DFT results

rev-vdW-DF2 gives the reaction Ru(EtCp)(dmpd)* + O* → Ru(dmpd)* + cyclo[C(CH2CH3)(O)CHCHCHCH]* on Ru(10-15) precovered with 5.9 O per nm² (1.69 nm² cell, dmpd: 2,4-dimethylpentadienyl) (remark: the barrier may be far too high, as the path may not begin at the reactant's lowest pose; the layer rearranges into a higher form than its reference, and a lower one may exist; the search may have missed a lower arrangement of the layer; the barrier may be too low, as DFT didn't follow the whole path; DFT didn't follow the whole path; the saddle is mainly another motion than the bond's breaking) a Ru-C separation at the saddle point for the dissociating bond of 2.30 Å, a d(C–O) at the transition state for the incipient bond of 1.44 Å, a rigid-slab imaginary frequency at the first-order saddle point, given as a positive number of 56 1/cm, a Bader charge on the adsorbate in the transition state (net) of -0.41 e and a zero-point energy contribution to the forward activation barrier of 0.00 eV.